First-principles data

With r2SCAN, we obtain for Sc3Co2RuSn3 (#189) a Sn 5s PDOS per atom integrated over occupied states of 1.4, a DOS-weighted average of E − EF over occupied Sn 5s states of -7.98 eV, a Sn 5p PDOS per atom integrated over occupied states of 3.0 and a DOS-weighted average of E − EF over occupied Sn 5p states of -3.04 eV.